Calculated properties

formula  method  remark  rate per path of hopping along the step's foot (25 °C) [s⁻¹]  rate per path of hopping along the step's foot (100 °C) [s⁻¹]  rate per path of hopping along the step's foot (250 °C) [s⁻¹]  rate per path of hopping along the step's foot (400 °C) [s⁻¹]
single Cu adatom at a close-packed step on Cu(100) with Ag in every other edge site  transition-state theory on r2SCAN+rVV10  this method missed its lab check on barriers; the adatom is metastable, as it's lower once it enters or rearranges the surface; the added element's arrangement is assumed  17000  800000  6.4e+07  7.3e+08
isolated Rh adatom at an W-alloyed A-type step edge on Rh(111) (W in alternate edge sites)  transition-state theory on PBEsol  the same calculation in r2SCAN+rVV10 missed its lab check on barriers; the added element's arrangement is assumed  9.6e-08  0.00085  27  8400